Calculations on the second intermediate in the NH3-assisted hydrolysis of the Si–N bond of Si(NHSiH3)(NH2)2-NHSiH3 (silicon nitride cluster model) in aqueous solution (3 further explicit waters, etchant at 1 mol/L, associative path; at this point: adduct) with ωB97M-V/SMD//B3LYP-D4 yield a WBI(Si–N_leaving) of 0.73, an IAO charge on the central Si atom of 1.72 e, a leaving N atom charge (IAO) of -1.18 e and a Wiberg bond index of the newly formed Si–O bond of 0.59.

Calculations on a neutral Al atom on Si's site in H-terminated Si(001)-(2×1) slab with both in-plane lattice constants changed by −3.0% (periodic cell with a 2.22 nm² cross section) with r2SCAN+rVV10 (remark: this method missed its lab check) yield a sixth-layer segregation energy relative to the ninth layer, negative if favourable of 0 eV and a segregation energy from the ninth atomic layer to the top atomic layer, with that site's H gone to the gas as ½ H2 (negative if favourable) of -0.10 eV.

Calculations on the reaction Ir(acac)(CO)* → Ir(acac)* + CO* on Si-terminated IrSi(011) (axes b < a < c) (acac: acetylacetonate) with harmonic transition-state theory on rev-vdW-DF2 (remark: this method missed its lab check on barriers) yield a log10(kf/s⁻¹) at 200 °C of -2.9, a log10(kf/s⁻¹) at 300 °C of -0.2, a log10(kf/s⁻¹) at 400 °C of 1.7 and a log10 of the backward rate constant in site⁻¹ s⁻¹ at 300 °C and unit coverages of 7.8.

With DD-r2SCAN, we obtain for the nitrogen–yttrium complex (N_O–Y_Hf) in monoclinic hafnium dioxide (ground-state structure at each charge state q) (remark: not checked against measurements) a minimum principal component of the elastic dipole tensor, charge state +4, Fermi level at the valence band maximum (positive for expansion) of 11.9 eV, an intermediate principal value of the elastic dipole tensor (positive = expansive) for charge state +4, Fermi level at the VBM of 27.8 eV and a highest elastic dipole principal value for the defect with charge +4, Fermi level at the top of the valence band (expansion positive) of 29.8 eV.

Calculations on Si adlayer on the Ir(100) surface (simulation cell of 1.19 nm² in the surface plane) with optB88-vdW//rev-vdW-DF2 yield a mean formation energy per adsorbate at 0.8 per nm², against SiH4(g) and H2(g) of -2.31 eV, a mean formation energy per adsorbate at 2.5 per nm², against SiH4(g) and H2(g) of -2.33 eV, a mean formation energy per adsorbate at 5.0 per nm², against SiH4(g) and H2(g) of -2.22 eV, a mean formation energy per adsorbate at 6.7 per nm², against SiH4(g) and H2(g) of -2.15 eV, a mean formation energy per adsorbate at 10.1 per nm², against SiH4(g) and H2(g) of -1.48 eV and a mean formation energy per adsorbate at 16.8 per nm², against SiH4(g) and H2(g) of -0.88 eV.

Calculations on chromium substituting for carbon (Cr_C) in beta-silicon carbide (net charge +2 e, 2 unpaired e⁻, Cr relaxed off-site as in an interstitial-vacancy complex) with HSE06 (partly with r2SCAN force constants) + T-matrix (remark: not checked against measurements; the defect's scattering is probably a little low; a charged defect's resonance can depend on the cell's size; leaves out scattering by the defect's spin or reorientation; from a small supercell, whose images affect the defect strongly; the force constants are rough) yield a ν_res, lowest resonant scattering frequency of phonons, sharp or broad, from phase shifts of 3.4 THz.

Calculations on the bond-breaking step Rh(CH2CHCH2)3* → Rh(CH2CHCH2)2(CH2CHCH)* + hydrogen adatom on rhodium (211) with a preadsorbed CO density of 7.3 nm⁻² (simulation cell of 1.78 nm² in the surface plane) with rev-vdW-DF2 (remark: the barrier may be too high, as the path starts above the reactants' lowest state) yield a d(C–H) at the transition state for the bond being cleaved of 1.63 Å, an imaginary frequency of the transition state (magnitude, rigid slab) of 703 1/cm, a q_Bader(ads) at the TS of 0.20 e and a ZPE(TS) − ZPE(reactant state) of -0.15 eV.

Calculations on the first transition state in the aqueous cleavage of the Si-P bond of SiF3-PH2 (a cluster model of phosphorus-doped silicon) by HF (3 further explicit waters, etchant at 1 mol/L, associative path; at this point: Si-F forms and 2 H transfers) with B3LYP-D4/C-PCM yield a distance between the central Si and the leaving P of 2.224 Å, a magnitude of the imaginary wavenumber of 116 1/cm, a silicon–fluorine separation along the forming bond of 2.482 Å and an angle θ between the incipient bond and the bond to the leaving group (LG) of 77 deg.

Calculations on the boron–carbon complex (B_Si–C_Si) in β-silicon nitride (space group P63/m, No. 176) (total magnetization (μB): 0 for q = -1, 1 for q = -2) with HSE06 + one-dimensional multiphonon theory (remark: the pair isn't bound at some charges; from an extrapolated curve; such values missed their lab check badly, and real capture can be far faster) yield a direct nonradiative multiphonon electron capture cross section at T = 300 K, initial charge state -1 of 3.3e-20 cm², a direct nonradiative multiphonon electron capture cross section at T = 150 K, initial charge state -1 of 8e-22 cm², a direct nonradiative multiphonon electron capture cross section at T = 450 K, initial charge state -1 of 2.6e-19 cm², an electron capture coefficient Cn at 300 K by direct multiphonon capture, initial charge state -1 of 4.5e-13 cm³/s and an Eσ for electron capture near 300 K, initial charge state q = -1 of 0.14 eV.

With r2SCAN molecular dynamics, we obtain for the recoil ejection of F from the surface of F-modified Cu(111) (9.1 F nm⁻² added to the bare surface) (F recoil perpendicular to and away from the surface, outermost site, 3 F–Cu surface bonds, cell area 0.66 nm², 0 K) (remark: not checked against measurements) an estimated outward kinetic energy Ek retained by the fluorine atom after ejection by a recoil of 4.12 eV of 0.16 eV and an estimated outward kinetic energy Ek retained by the fluorine atom after ejection by a recoil of 5.585 eV of 1.67 eV.

Calculations on the fluorine–hydrogen complex (F_O–H_i) in alpha-aluminium oxide (space group R-3c, No. 167) (total magnetization (μB): 1 for q = +1, 0 for q = 0) with r2SCAN + one-dimensional multiphonon theory with HSE06 coupling (remark: one charge is never the lowest (negative U); one vibration describes it poorly; other routes probably dominate; such values missed their lab check badly, and real capture can be far faster) yield a direct nonradiative multiphonon electron capture cross section at T = 300 K, initial charge state +1 of 1.1e-16 cm².

With rev-vdW-DF2, we obtain for the transition state for diffusion of Cl into the Al-terminated γ-TiAl(110) surface (indices of the four-atom cell, 1.5 Cl atoms/nm², between its most stable site up to 2.15 Å deep and that 2.15 to 5 Å deep) (remark: the saddle leads to a state with a displaced host atom) a height of the chlorine atom over the uppermost atoms of the pristine surface of -4.56 Å, a distance between Cl and the closest Al atom of 2.14 Å, a distance between Cl and the closest Ti atom of 2.18 Å and a net charge on chlorine (Bader partitioning) of -1.36 e.

Calculations on the palladium interstitial (Pd_i) in corundum-type gallia (best-case growth conditions for incorporation, μ_Pd = 0 eV with the elemental standard state as zero) with r2SCAN with HSE06 band edges (remark: a lower state may be missing; the defect may not keep this charge in a larger cell; not checked against measurements) yield a formation energy at the VBM for charge state -1 of 12.24 eV.

Calculations on the reaction Ni(acac)2* + H* → Ni(acac)* + Hacac* on Ni/Si-terminated NiSi(010) (axes b < a < c) (Hacac: acetylacetone (enol), acac: acetylacetonate) with RPBE//rev-vdW-DF2 (remark: the surface itself rearranges; a lower minimum lies just before the saddle; may include a sideways shift of the top layer, which this method favours; only an estimate, as no saddle converged) yield an energy barrier measured from the isolated adsorbed reactants of 1.16 eV.

Calculations on the band of the skeletal bend at Mo bonded to three N and Si (mixed with the motion of the slab's own bonds; the lower in wavenumber of 2 such; one mode per cell) at the reacting site after the step Si-H* + Mo(NtBu)2(NMe2)2 → Si-Mo(NtBu)2(NMe2)* + HNMe2 on H-passivated Si(100)-2×1 surface made up of H–Si–Si–H dimers (lateral cell size 1.2 nm²) with GGA-PBEsol (remark: not checked against measurements; the product may have lower forms; less sure, as it couples to atoms that were held) yield an IR intensity per cell with the field normal to the surface of 0.0 km/mol.

Calculations on iodine substituting for arsenic (I_As) in ordered AlSb0.5As0.5 (space group P-4m2, No. 115) (ordered alloy) with DD-RSH-CAM (remark: spin-orbit coupling matters here, and is left out; a less sure level; may be too deep) yield an E(2+/1+) - E_VBM of 1.25 eV and an E_CBM - E(2+/1+) of 0.17 eV.